First-principles data

Lu3HfCu4Sn4 [P-43m] by r²SCAN → room-temperature resistivity 19.8 micro-ohm cm
KNaTaWO6 [R-3m] by r²SCAN → room-temperature resistivity 23.9 micro-ohm cm
ZrBeC [P63/mmc] by r²SCAN → room-temperature resistivity 7.3 micro-ohm cm
Tc9Ni [Amm2] by r²SCAN → room-temperature resistivity 53.5 micro-ohm cm
Ti3VB4CO [R3m] by r²SCAN → room-temperature resistivity 32.1 micro-ohm cm
Ni3Be5 [Im-3m] by r²SCAN → room-temperature resistivity 9.6 micro-ohm cm
CoGe [P-62m] by PBEsol → room-temperature resistivity 6.2 micro-ohm cm [measured: CoGe (phase not stated): resistivity 220 μΩ cm (300 K, approximate value, undoped)]
Y2Zn17 [R-3m] by r²SCAN → room-temperature resistivity 16.9 micro-ohm cm
rock-salt dysprosium arsenide by r²SCAN → room-temperature resistivity 29.7 micro-ohm cm
Li2MgGa [F-43m] by r²SCAN → room-temperature resistivity 9.0 micro-ohm cm
NiBe4Zn [F-43m] by PBEsol → room-temperature resistivity 10.7 micro-ohm cm
V3NiB5 [Cmcm] by r²SCAN → room-temperature resistivity 26.9 micro-ohm cm